DFT results

copper cobalt oxide Cu₃Co₉O₁₆ (C222)
functional: r2SCAN meta-GGA
density: 6.28 g/cm³
energy above competing phases: 2 meV/atom
cohesive energy: 4.79 eV/atom
states at Fermi level: 0.27 per eV per atom

strontium ruthenium antimonide SrRu₄Sb₁₂ (Im-3)
functional: r2SCAN meta-GGA
density: 7.92 g/cm³
energy above competing phases: -17 meV/atom
cohesive energy: 3.75 eV/atom
states at Fermi level: 0.43 per eV per atom

TaFeSi (Pnma)
functional: r2SCAN meta-GGA
density: 10.76 g/cm³
energy above competing phases: -69 meV/atom
cohesive energy: 6.29 eV/atom
states at Fermi level: 0.57 per eV per atom

niobium chromium carbide Nb₂Cr₂C₃ (C2/m)
functional: DFT (PBEsol)
density: 7.21 g/cm³
energy above competing phases: 11 meV/atom
states at Fermi level: 0.53 per eV per atom

iron cobalt germanide Fe₂Co₃Ge (P-3m1)
functional: r2SCAN meta-GGA
density: 8.61 g/cm³
energy above competing phases: 5 meV/atom
cohesive energy: 4.77 eV/atom
states at Fermi level: 0.17 per eV per atom

zirconium nitride Zr₄N (Cmce)
functional: r2SCAN meta-GGA
density: 6.44 g/cm³
energy above competing phases: -2 meV/atom
cohesive energy: 6.33 eV/atom
states at Fermi level: 0.56 per eV per atom

barium bromide Ba₈Br₁₅ (Pm)
functional: r2SCAN+rVV10
density: 4.83 g/cm³
cohesive energy: 4.23 eV/atom

strontium bismuth selenide Sr₃Bi₂Se₆ (Cmcm)
functional: r2SCAN meta-GGA
density: 5.78 g/cm³
energy above competing phases: 46 meV/atom
cohesive energy: 3.73 eV/atom

MnZn₈ intermetallic (I4/mmm)
functional: r2SCAN meta-GGA
density: 7.58 g/cm³
energy above competing phases: 24 meV/atom
cohesive energy: 1.69 eV/atom
states at Fermi level: 0.29 per eV per atom

orthorhombic strontium cerate
functional: r2SCAN meta-GGA
density: 5.74 g/cm³
energy above competing phases: 21 meV/atom
cohesive energy: 6.29 eV/atom
lab value: density = 5.81 g/cm³ (orthorhombic perovskite, 298 K, theoretical density from lattice parameters, X-ray diffraction)

ScSnO2 (R-3m)
functional: r2SCAN+rVV10
density: 5.51 g/cm³
energy above competing phases: 115 meV/atom
cohesive energy: 6.04 eV/atom
states at Fermi level: 0.11 per eV per atom

Ga₃₁WSb₈As₂₄ (Cm)
functional: r2SCAN+rVV10
density: 5.53 g/cm³
cohesive energy: 3.39 eV/atom

Rb2Te3O7 (P-1)
functional: r2SCAN meta-GGA
density: 4.74 g/cm³
energy above competing phases: 36 meV/atom
cohesive energy: 3.69 eV/atom

Zr₂₄P₈H (P2)
functional: r2SCAN+rVV10
density: 6.44 g/cm³
energy above competing phases: 3 meV/atom
cohesive energy: 6.24 eV/atom
states at Fermi level: 0.67 per eV per atom

bismuth tantalum oxide Bi₃Ta₁₃O₃₆ (P1)
functional: r2SCAN meta-GGA
density: 8.89 g/cm³
cohesive energy: 6.87 eV/atom

ZrSrGeO₅ (C2/c)
functional: r2SCAN+rVV10
density: 4.93 g/cm³
energy above competing phases: -2 meV/atom
cohesive energy: 6.31 eV/atom